{"formula": "Mn₃O₆S", "sg": "R3", "xc": "r²SCAN+U", "calculated band gap [eV]": 2.54}
{"formula": "AlZr₂Sb₂", "sg": "Immm", "xc": "r²SCAN+rVV10", "calculated band gap [eV]": 0.00}
{"formula": "SiB2CS2", "sg": "R3m", "xc": "HSE", "calculated band gap [eV]": 2.51}
{"formula": "CaBaSi", "sg": "Pnma", "xc": "HSE", "calculated band gap [eV]": 0.64}
{"formula": "Mo₂HfO₆", "sg": "P2₁/c", "xc": "r²SCAN", "calculated band gap [eV]": 0.42}
{"formula": "V₃SrK₃O₃H₉F₂₃", "sg": "P3", "xc": "DD-r²SCANH with spin-orbit coupling", "calculated band gap [eV]": 9.87}
{"formula": "CsSi", "sg": "I4₁/acd", "xc": "HSE", "calculated band gap [eV]": 1.75}
{"formula": "ZrInSbO₆", "sg": "P2₁", "xc": "r²SCAN+rVV10", "calculated band gap [eV]": 2.84}
{"formula": "Tc₃Li₆N₆HF₂", "sg": "P6₃/mmc", "xc": "HSE", "calculated band gap [eV]": 1.07}
{"formula": "Zn₃CuMg", "sg": "P3", "xc": "r²SCAN", "calculated band gap [eV]": 0.00}
{"formula": "LiK₂RbGe₂Si₂", "sg": "Pnma", "xc": "HSE", "calculated band gap [eV]": 1.86}
{"formula": "Rb₃SiTe₃", "sg": "C2/m", "xc": "HSE", "calculated band gap [eV]": 2.55}
{"formula": "KVO(PO4)", "sg": "P4/n", "xc": "r²SCAN+U", "calculated band gap [eV]": 2.24}
{"formula": "Mn₂CoS₃", "sg": "C2", "xc": "r²SCAN+rVV10", "calculated band gap [eV]": 0.60}
{"formula": "RbSrSb", "sg": "P4/nmm", "xc": "HSE", "calculated band gap [eV]": 1.85}
{"formula": "LaMo2Al20", "sg": "Fd-3m", "xc": "r²SCAN", "calculated band gap [eV]": 0.00}
{"formula": "Sn₂GaV₉", "sg": "P-3c1", "xc": "r²SCAN", "calculated band gap [eV]": 0.00}
{"formula": "SnPO₃Cl₃", "sg": "P-1", "xc": "HSE", "calculated band gap [eV]": 4.96}
{"formula": "Au₃LaC₃", "sg": "C2/m", "xc": "r²SCAN", "calculated band gap [eV]": 0.00}
{"formula": "Bi₂Ba₆O₁₁", "sg": "P1", "xc": "HSE", "calculated band gap [eV]": 2.92}
{"formula": "HfP₂S₆", "sg": "Fdd2", "xc": "HSE", "calculated band gap [eV]": 3.34}
{"formula": "BaSe", "sg": "Pm-3m", "observed": "BaSe (NaCl type, Fm-3m): band gap = 3.42 eV (single crystal, 2 K, indirect, X conduction band to Gamma valence band)", "xc": "HSE", "calculated band gap [eV]": 2.05}
{"formula": "Ga₂HgS₂", "sg": "R-3m", "xc": "r²SCAN+rVV10", "calculated band gap [eV]": 0.20}
{"formula": "Tc₂NaKO₆", "sg": "Fm-3m", "xc": "HSE", "calculated band gap [eV]": 0.00}